C2Ge3Si3Sn2 (space group R3m, rhombohedral) was studied in PET-MAD-S 1.6 (machine-learned potential), where its lowest optical phonon at the zone centre (negative if imaginary) equals 43.76 cm⁻¹.